Calculated properties

Meep, on r2SCAN+rVV10 with the gap of HSE06 gives Na<sub>2</sub>MgGeTe<sub>4</sub> (I-4) a wire-grid polarizer extinction ratio at 248 nm of 48.5 dB and a transmission of the wire grid at 248 nm of 42 %. r2SCANh predicts that NaNbO<sub>2</sub>F<sub>2</sub> (P2<sub>1</sub>) has an average volume per atom of 13.1 Å³ per atom.